TiAu2 (I4/mmm), uniaxial strain ∥ [100]: +1.6%
functional: r2SCAN
average DOS within approximately ±0.2 eV of the Fermi level: 0.453 states/eV per atom
mean Fermi velocity ⟨vF⟩: 3.291 10⁵ m/s
electron spin polarization in an energy window around EF: 42.17 %
largest atomic spin magnetic moment: 0.477 Bohr magnetons
total energy per atom referenced to zero strain: 0.055 meV per atom
uniaxial stress (tension positive): -0.099 GPa

In3GaSbPAs2 (Cm)
functional: PBEsol
formation energy from the elements: -0.15 eV atom⁻¹

K2ZnSiS4 (I-4)
functional: HSE06
calculated direct band gap: 4.449 eV

GaAl2B2P5 (R3m)
functional: CAM-B3LYP
calculated bandgap energy: 4.28 eV

In4HfO8 (C2/m)
functional: HSE06
lowest zone-center optical phonon frequency (negative if imaginary): 66.11 cm-1

FrCsRhF5 (Pmmm)
functional: HSE06
polycrystalline shear wave velocity: 1.636 km/s
Debye temperature from elastic constants: 190.1 K

2H-TaTe2 (P63/mmc)
functional: r2SCAN+rVV10
remark: without LO-TO splitting
ω_max(Γ): 218 cm-1

BaPb2S3 (P-3m1)
functional: PBEsol
bulk modulus B: 55 GPa